[HSE06 ΔSCF on r2SCAN+rVV10 geometries] (-111)-oriented monoclinic HfO2 after surface hydroxylation (2.3 × 10¹⁴ terminal and 2.3 × 10¹⁴ bridging OH groups/cm²), surface Hf atom (bonded to 6 O, and to O of the adsorbate; 1.6 Å below the adsorbate-free surface's top heavy atom) beside the adsorbed product of the step O-H* + O-Zr(OH)3* → (O)2Zr(OH)2* + H2O (earlier: ZrCl4 binds at O-H and loses Cl as HCl, then H2O replaces the grafted group's Cl with OH, releasing HCl (three times)), coverage 0.76 per nm² (remark: its lab check passed, but had no case like this; its calibration, in a metal, may not carry over; the product may have lower forms; less sure for a transition metal in a compound): Hf 4f7/2 core-level binding energy (CLBE, from the surface's pre-adsorption vacuum level, aligned to one measured peak) = 21.61 eV
[r2SCAN ΔSCF on r2SCAN+rVV10 geometries] pristine InP(110), Hf atom (bonded to 3 N and 5 C) of intact adsorbed HfCp(NMe2)3, coverage 0.68 per nm² (remark: its lab check passed, but had no case like this; its calibration, in a metal, may not carry over; less sure for a transition metal in a compound): Hf 4f7/2 core-level binding energy (CLBE, from the surface's pre-adsorption vacuum level, aligned to one measured peak) = 21.12 eV
[HSE06 ΔSCF on r2SCAN+rVV10 geometries] fluorinated β-Ga2O3(010) with 2.9 terminal and 8.7 bridging F per nm², Hf atom (in Cl3Hf; bonded to 3 Cl, and to 3 F of the surface) of reacted HfCl4 (split into Cl3Hf (on F and Ga) and Cl (on Ga)), coverage 0.73 per nm² (remark: its lab check passed, but had no case like this; the surface is metastable, as it has a lower form; its calibration, in a metal, may not carry over; other products may be lower; less sure for a transition metal in a compound): Hf 4f7/2 core-level binding energy (CLBE, from the surface's pre-adsorption vacuum level, aligned to one measured peak) = 24.30 eV
[r2SCAN ΔSCF on r2SCAN+rVV10 geometries] (111) surface of TiN with a full NH overlayer where the next nitrogen layer would lie, Hf atom (bonded to 4 I, and to 3 N of the surface) of intact adsorbed HfI4, coverage 1.08 per nm² (remark: its lab check passed, but had no case like this; an idealized termination; its calibration, in a metal, may not carry over; less sure for a transition metal in a compound): BE(Hf 4f7/2) relative to the Fermi edge with single-line experimental calibration = 16.57 eV
[RPBE ΔSCF on r2SCAN+rVV10 geometries] bare Ru(0001), Hf atom (bonded to O and 7 C, and to 3 Ru of the surface) of intact adsorbed Hf(MeCp)2Me(OMe), coverage 0.63 per nm² (remark: its lab check passed, but had no case like this; partly dissociated, with a bond stretched by over 18%; its calibration, in a metal, may not carry over; at best metastable, as a reacted form is lower; less sure for a transition metal in a compound): BE(Hf 4f7/2) relative to the Fermi edge with single-line experimental calibration = 15.39 eV